- Al (aluminium) (Fm-3m), random substitution of aluminum by tantalum, c = 5.8/100 per lattice site, no phonons, direction-averaged: r2SCAN + Kubo-Greenwood on PBEsol geometries residual resistivity 40.6 μΩ cm, residual resistivity per defect concentration 7.0 μΩ cm per % of sites